Calculated properties

formula & symmetry & system & theory & result \\
\hline
IrAg & Cmmm, #65 & - & revPBE & density of states within about 0.2 eV of the Fermi level 1.026 states/eV per atom; mean Fermi velocity 3.912 10⁵ m/s \\
B27 YCu & - & - & PBEsol & density of states within about 0.2 eV of the Fermi level 0.686 states/eV per atom \\
γ-TiH & P42/mmc & at 2.5 GPa & PBE & density of states within about 0.2 eV of the Fermi level 0.580 states/eV per atom; mean Fermi velocity 2.455 10⁵ m/s \\
La2TiRuO6 & P4/mmm, #123 & - & r²SCAN & density of states within about 0.2 eV of the Fermi level 0.222 states/eV per atom \\